## Si2CGe (P3m1), (11-20) surface, 8.6 Å film
DFT-LDA results
remark: doubtful: it includes the strain energy of another functional's geometry
specific surface energy: 0.55 J m⁻²

## Ni3Si (Pm-3m), (111) surface, 6.1 Å film
DFT-LDA results
remark: doubtful: it includes the strain energy of another functional's geometry
specific surface energy: 2.38 J m⁻²

## GeSb(001) surface (Fm-3m), film 14.3 angstroms in thickness
DFT-LDA results
specific surface energy: 0.48 J m⁻²

## CoNi2Al3(100) surface (Cmmm), film 4.0 angstroms in thickness
GGA-PBE results
remark: doubtful: it includes the strain energy of another functional's geometry
specific surface energy: 1.77 J m⁻²